Within PBEsol (partly with r2SCAN force constants) + T-matrix and Boltzmann transport, molybdenum on the silicon site in 4H-CSi (4H polytype, quasi-cubic (k) Si site, neutral, 2 unpaired electrons, averaged over directions) (remark: the same calculation in r2SCAN missed its lab check; leaves out scattering by the defect's spin or reorientation; rough, as it's largely extrapolated to long waves; from a small supercell, whose images affect the defect strongly) is found to have a 300 K lattice thermal conductivity at a defect density of 1E21 cm-3 of 55.8 W/m-K.